DFT results

Q: What does rVV10 give for an iron-for-cobalt substitution in YCoAl5 (space group P4/mmm) (16.7% Fe)?
A: The density of states within about 0.4 eV of the Fermi level is 0.325 states/eV per atom.

Task: estimate the HISS result for N substituting for C (site 1 of 4) in Si2C (space group Cm) (1 in 12).
Answer: density of states within about 0.4 eV of the Fermi level 0.107 states/eV per atom